Simulation summary

(2×2)-O/Ru(0001) (0.25 ML, hcp hollow), Ga atom (in ClGa; bonded to Cl, and to 3 Ru of the surface) of reacted GaCl3 (split into ClGa (on Ru) and 2 × Cl (on Ru)), surface concentration Γ = 0.99 nm⁻²; r2SCAN on r2SCAN+rVV10 geometries (remark: other products may be lower); Bader charge of Ga (ground state): 0.82 e; Bader charge of Ga (with the core hole, counting its charge): 0.78 e; adsorbate's gain of Bader electrons with the core hole (which overstates the charge transfer): 1.01